{"formula": "(001) β-TiCu4 surface", "case": "6.4 Å thick layer", "xc": "HSE06", "D(E) averaged from about 0.2 eV below to about 0.2 eV above E_F [states/eV per atom]": 0.317}
{"formula": "Ta2Si", "sg": "Pnma", "case": "neutral Si-on-Ta antisite (9-fold site), 24-atom cell, Si-rich", "xc": "revTPSS", "remark": "doubtful: it includes the strain energy of another functional's geometry", "E_form [eV]": 1.45}
{"formula": "Ti5In4Al", "sg": "P4/mmm", "case": "(101) surface, 11.6 Å film", "xc": "PBEsol", "surface formation energy [J/m2]": 1.74}
{"formula": "(11-20) hexagonal Ti4SiC2Sb surface", "sg": "P-6m2, No. 187", "case": "4.7 Å thick layer", "xc": "vdW-DF", "work function [eV]": 3.49}
{"formula": "orthorhombic Au5Ag6Sn", "sg": "Immm, No. 71", "case": "neutral Au_Ag defect (next to 4 Ag, 6 Au and 2 Sn), 36-atom supercell, referenced to the pure elements", "xc": "r²SCAN", "E_form [eV]": 0.02}
{"formula": "monoclinic Ca2RhGeSn", "sg": "C2/m, No. 12", "case": "neutral V_Ge defect, 30-atom supercell, referenced to the pure elements", "xc": "r²SCAN", "E_form [eV]": 2.51}
{"formula": "(11-20) rhombohedral MgHgS2 surface", "sg": "R-3m, No. 166", "case": "3.9 Å thick layer", "xc": "PBEsol", "EA [eV]": 3.69}
{"formula": "(110) cubic MgHfPtPd surface", "sg": "F-43m, No. 216", "case": "9.1 Å thick layer", "xc": "r²SCAN", "remark": "doubtful", "D(E) averaged from about 0.2 eV below to about 0.2 eV above E_F [states/eV per atom]": 0.601}